DFT results

According to r2SCAN + harmonic transition-state theory, an N dangling bond (backed by two Ga and one Al) near the interface of Al2O3 on Al0.25Ga0.75N(0001) (1.1 Å into the Al0.25Ga0.75N from interface 2, the N face, (000-1), of Al0.25Ga0.75N against Al2O3, total charge 0, reaction: N-H → bare N + H on a nearby anion) (remark: one path at one site in one model; only H's modes are counted, with one too many at the saddle; no tunnelling; not checked against measurements) has a forward kinetic isotope effect, k_H/k_D, at 125 °C of 2.8 and a forward kinetic isotope effect, k_H/k_D, at 400 °C of 1.7.